crystal, system, theory, remark, result
the aqueous reaction HOCl + Ge(OH)(GeH3)3 → HCl + Ge(OH)(GeH3)2(OGeH3), "undissociated molecules at 1 mol/L in pure water, no explicit solvent", PBE0-D3(BJ)/SMD//B3LYP-D4, checked against only a few measurements, free energy of reaction ΔGr (T = 25 °C) -262.7 kJ/mol
the aqueous reaction HF + SiF3(NHSiF3) → SiF4 + SiF3(NH2), "undissociated molecules at 1 mol/L in pure water, no explicit solvent", DLPNO-CCSD(T)/CBS//B3LYP-D4 plus ωB97M-V/SMD solvation, checked against only a few measurements; the continuum hydrates HF too weakly, free energy of reaction ΔGr (T = 25 °C) -65.9 kJ/mol
HF + SiH2(OH)(SiH3) reaction yielding SiHF(OH)(SiH3) + H2 in water, "1 M undissociated species in pure water, implicit solvent only", PBE0-D3(BJ)/SMD//B3LYP-D4, checked against only a few measurements; the continuum hydrates HF too weakly, free energy of reaction ΔGr (T = 25 °C) -104.0 kJ/mol
the aqueous reaction NH2OH + GeH3(GeH3) → GeH3(ONH2) + GeH4, "undissociated molecules at 1 mol/L in pure water, no explicit solvent", ωB97M-V/SMD//B3LYP-D4, checked against only a few measurements, "free energy of reaction ΔGr (T = 25 °C) 11.5 kJ/mol; reaction energy (electronic, no ZPE or thermal corrections) 17.9 kJ/mol"